formula	space group	system	measured	method	remark	result
MgPb	#51	-	-	PBEsol	doubtful	N(E) within ~0.2 eV of E_F 0.395 states/eV per atom
WRuIrCo	#47	uniaxial ε_[100] = +1.5%, ε_⊥ = 0	-	PBE	-	N(E) within ~0.2 eV of E_F 0.533 states/eV per atom; ⟨v_F⟩ 4.650 10⁵ m/s
SrRuO3	#74	-	SrRuO3 (perovskite, Pnma): ordered moment 1.4 μB (for Ru, neutron diffraction)	PBEsol	-	N(E) within ~0.2 eV of E_F 0.496 states/eV per atom; spin polarization near E_F -21.66 %; highest spin magnetic moment among all atomic sites 0.942 Bohr magnetons
Ti2NbTa2C5	#160	-	-	WC	-	N(E) within ~0.2 eV of E_F 0.310 states/eV per atom